Calculations on a Si dangling bond (backed by three C) with added O near the interface of SiO2 on the polar faces of 4H-SiC (0.8 Å into the 4H-SiC from interface 1, the Si face, (0001), of 4H-SiC against SiO2) with TASK (remark: one site in one model; shallow levels aren't counted; a lower structure may be missing; the passivant also bonds to other atoms) yield a lowest-energy charge state throughout the 4H-SiC gap of -1 e.
Calculations on the reaction Al(CH3)3Cl* + MoO2Cl* → Al(CH3)2Cl* + MoO2(CH3)Cl* on Mo(110) with rev-vdW-DF2 (remark: this method puts whole depositions too far uphill; a pose with a barely broken bond is lower) yield a reaction energy at infinite separation of the adsorbed species of -0.90 eV.
Calculations on Hf0.5Zr0.5O2 (polar orthorhombic, No. 29) doped with Sc on 6.25% of cation sites and F on 3.12% of anion sites (relaxed lattice parameters and positions (zero stress), one Hf15Zr15Sc2O62F2 SQS, no configurational averaging) with PBEsol (remark: not checked against measurements) yield a mean optical dielectric constant of 5.24.
With r2SCAN, we obtain for a Zn atom (bonded to 4 O; 2.69 Å from the defect) at interstitial H (charge +1; as a hydroxyl; nearest metals Ga at 2.4 Å, Zn at 2.5 Å, In at 2.5 Å, Zn at 2.7 Å and In at 2.7 Å) in amorphous mixed oxide of indium, gallium and zinc in the atomic proportions 4:2:3 (remark: not checked against measurements; a learned potential made the glass; without the cell's charged background, about 0.2 eV higher per unit of positive charge; with the core hole its sign may differ) a Zn 1s XPS binding energy shift (initial-state approximation) referenced to the mean of all Zn sites in the defect-free film of 0.24 eV and an initial-state zinc 1s core-electron binding energy minus that of the same atom without the defect of 0.03 eV.